{"formula": "In2AsP", "sg": "I-42d", "case": "(110) surface", "xc": "r2SCAN meta-GGA", "surface energy [J/m2]": 0.64}
{"formula": "Ag₃SBr (silver sulfobromide)", "sg": "#63", "case": "(100)-oriented surface", "xc": "r2SCAN meta-GGA", "remark": "perhaps lowered by a distortion", "surface energy [J/m2]": 0.23}
{"formula": "GaAl₄Cr₂V₅O₁₈(11̄0) surface", "sg": "#2", "xc": "r2SCAN meta-GGA", "surface energy [J/m2]": 1.54}
{"formula": "W3NiGa2C", "sg": "Fd-3m", "case": "(331) surface, no spin", "xc": "GGA-PBEsol", "surface energy [J/m2]": 2.56}
{"formula": "L21 Fe₂TaGa(210) surface", "case": "no spin", "xc": "r²SCAN+rVV10", "surface energy [J/m2]": 3.67}
{"formula": "CsBiTe₂(011̄1) surface", "sg": "#164", "xc": "r²SCAN+rVV10", "surface energy [J/m2]": 0.32}
{"formula": "Hf₅Pt₂In₄(201) surface", "sg": "#62", "xc": "r2SCAN meta-GGA", "surface energy [J/m2]": 1.62}
{"formula": "Y₃Sc₇O₁₄(312̄) surface", "sg": "#8", "xc": "GGA-PBEsol", "surface energy [J/m2]": 1.19}